DFT results

c-C(CH₂CH₃)CH₂CH₂CHCHCH/Mo(111)
functional: optB88-vdW//rev-vdW-DF2
remark: the same calculation in rev-vdW-DF2 missed its lab check on binding energies
harmonic ΔG_ads at 200 °C, 10 Pa: -1.12 eV
harmonic ΔG_ads at 300 °C, 10 Pa: -0.82 eV
harmonic ΔG_ads at 400 °C, 10 Pa: -0.53 eV

CpH adsorbed on Ru(0001)
functional: rev-vdW-DF2
remark: this method missed its lab check on binding energies
harmonic ΔG_ads at 200 °C, 10 Pa: -1.05 eV
harmonic ΔG_ads at 300 °C, 10 Pa: -0.78 eV
harmonic ΔG_ads at 400 °C, 10 Pa: -0.51 eV

SiCl₂ adsorbed on the ScSi (010) face terminated by scandium and silicon (c axis shortest, b axis longest)
functional: rev-vdW-DF2
remark: this method missed its lab check on binding energies
harmonic ΔG_ads at 200 °C, 10 Pa: -1.96 eV
harmonic ΔG_ads at 300 °C, 10 Pa: -1.71 eV
harmonic ΔG_ads at 400 °C, 10 Pa: -1.47 eV

CF₂O* on Rh(211)
functional: rev-vdW-DF2
remark: this method missed its lab check on binding energies; some starts fell apart, so it may be short-lived
harmonic ΔG_ads at 200 °C, 10 Pa: 0.41 eV
harmonic ΔG_ads at 300 °C, 10 Pa: 0.67 eV
harmonic ΔG_ads at 400 °C, 10 Pa: 0.93 eV

adsorbed WOCl₂ on Si-terminated tetragonal WSi₂(112)
functional: RPBE//rev-vdW-DF2
remark: the same calculation in rev-vdW-DF2 missed its lab check on binding energies; may be bound too weakly, as this method favours another spin; some starts fell apart, so it may be short-lived
harmonic ΔG_ads at 200 °C, 10 Pa: -1.11 eV
harmonic ΔG_ads at 300 °C, 10 Pa: -0.81 eV
harmonic ΔG_ads at 400 °C, 10 Pa: -0.51 eV

SiI3CH3 adsorbed on Si-terminated tetragonal MoSi2(112)
functional: rev-vdW-DF2
remark: this method missed its lab check on binding energies
harmonic ΔG_ads at 200 °C, 10 Pa: 0.57 eV
harmonic ΔG_ads at 300 °C, 10 Pa: 0.84 eV
harmonic ΔG_ads at 400 °C, 10 Pa: 1.10 eV

SiI₂(ads) on Si-terminated TiSi₂(111), C54 phase
functional: RPBE//rev-vdW-DF2
remark: the same calculation in rev-vdW-DF2 missed its lab check on binding energies; some starts fell apart, so it may be short-lived
harmonic ΔG_ads at 200 °C, 10 Pa: 0.02 eV
harmonic ΔG_ads at 300 °C, 10 Pa: 0.29 eV
harmonic ΔG_ads at 400 °C, 10 Pa: 0.55 eV

EtCpH adsorbed on Ni/Si-terminated NiSi(010) (axes b < a < c), EtCpH: 1-ethylcyclopentadiene
functional: rev-vdW-DF2
remark: this method missed its lab check on binding energies
harmonic ΔG_ads at 200 °C, 10 Pa: -0.93 eV
harmonic ΔG_ads at 300 °C, 10 Pa: -0.63 eV
harmonic ΔG_ads at 400 °C, 10 Pa: -0.32 eV

c-CH(CH₂CH₃)CH₂CH₂CH₂CH₂/Ir(211)
functional: optB88-vdW//rev-vdW-DF2
remark: the same calculation in rev-vdW-DF2 missed its lab check on binding energies
harmonic ΔG_ads at 200 °C, 10 Pa: 0.11 eV
harmonic ΔG_ads at 300 °C, 10 Pa: 0.38 eV
harmonic ΔG_ads at 400 °C, 10 Pa: 0.64 eV

adsorbed CH₃CH₂CH₃ on Al/Co-terminated CoAl(110)
functional: optB88-vdW//rev-vdW-DF2
remark: the same calculation in rev-vdW-DF2 missed its lab check on binding energies
harmonic ΔG_ads at 200 °C, 10 Pa: 0.67 eV
harmonic ΔG_ads at 300 °C, 10 Pa: 0.89 eV
harmonic ΔG_ads at 400 °C, 10 Pa: 1.11 eV

PH₃ adsorbate on Ru/Si-terminated RuSi(110) in the CsCl structure
functional: RPBE//rev-vdW-DF2
remark: the same calculation in rev-vdW-DF2 missed its lab check on binding energies; some starts fell apart, so it may be short-lived
harmonic ΔG_ads at 200 °C, 10 Pa: 0.26 eV
harmonic ΔG_ads at 300 °C, 10 Pa: 0.48 eV
harmonic ΔG_ads at 400 °C, 10 Pa: 0.70 eV

SiHCl₃* on Cu(111)
functional: r²SCAN+rVV10//rev-vdW-DF2
remark: the same calculation in rev-vdW-DF2 missed its lab check on binding energies
harmonic ΔG_ads at 200 °C, 10 Pa: 0.68 eV
harmonic ΔG_ads at 300 °C, 10 Pa: 0.92 eV
harmonic ΔG_ads at 400 °C, 10 Pa: 1.15 eV

CH3C(CH3)C(CH3)CH3 adsorbed on Al-terminated RuAl(100)
functional: optB88-vdW//rev-vdW-DF2
remark: the same calculation in rev-vdW-DF2 missed its lab check on binding energies
harmonic ΔG_ads at 200 °C, 10 Pa: 0.65 eV
harmonic ΔG_ads at 300 °C, 10 Pa: 0.95 eV
harmonic ΔG_ads at 400 °C, 10 Pa: 1.25 eV

atomic Zn on Ni(111)
functional: r²SCAN+rVV10//rev-vdW-DF2
remark: the same calculation in rev-vdW-DF2 missed its lab check on binding energies
harmonic ΔG_ads at 200 °C, 10 Pa: -0.87 eV
harmonic ΔG_ads at 300 °C, 10 Pa: -0.67 eV
harmonic ΔG_ads at 400 °C, 10 Pa: -0.47 eV